Computed values

SrBiGaO5 [C2/c, no. 15], n-type conduction / HSE06 with spin–orbit coupling / peak relaxation-time-normalized power factor at 300 K 2.5 ×10¹⁰ W/(m K² s) / peak relaxation-time-normalized power factor at 600 K 6.8 ×10¹⁰ W/(m K² s) / peak relaxation-time-normalized power factor at 900 K 12 ×10¹⁰ W/(m K² s)
Cu2ZnHfS4 [I-42m, no. 121] / r2SCAN / maximum longitudinal piezoelectric modulus e 0.11 C/m2 / largest longitudinal piezoelectric modulus d 1.9 pC/N / max. shear d coefficient 3.8 pC/N / absolute value of the hydrostatic piezoelectric charge coefficient 0.0 pC/N / largest longitudinal piezoelectric voltage constant 20.7 mV m/N / max. thickness-mode k² 0.1 %
HfSnS3 [Pnma, no. 62] / r²SCAN and r²SCAN+rVV10 / high-frequency dielectric constant 7.95 / ionic permittivity 12.7 / refractive index 2.82 / optical anisotropy Δn 0.240 / normal-incidence reflectivity from ε_∞ 0.227 / high-frequency polarizability α_∞ 19.7 Å³ per formula unit
NiV(BO3)2 [P-1, no. 2], 300 K / r²SCAN+U / lattice thermal conductivity κ_L in the a direction 15 W m⁻¹ K⁻¹ / phonon thermal conductivity along b 15 W m⁻¹ K⁻¹ / κ_L,c 13 W m⁻¹ K⁻¹
Pb15TiO17 [Pmm2, no. 25] / r²SCAN+rVV10 and r²SCAN / max. thickness-shear k² 1.3 % / max. e31,f (clamped film) 0.10 C/m2 / maximum energy harvesting figure of merit 0.1 GPa
La2NiMnO6 [P21/c] / r²SCAN+U / average volume per atom 11.7 Å³/atom
CaMn8S16 [P-3m1, no. 164] / r²SCAN+rVV10 (remark: without LO-TO splitting) / top zone-centre optical mode 379 cm-1
Li6MoN4 [P42/nmc, no. 137], 600 K / r2SCAN / frequency at which the normalised accumulated lattice thermal conductivity for 100 nm crystallites reaches 50% 112 cm-1 / frequency at which the normalised accumulated lattice thermal conductivity for 100 nm crystallites reaches 90% 395 cm-1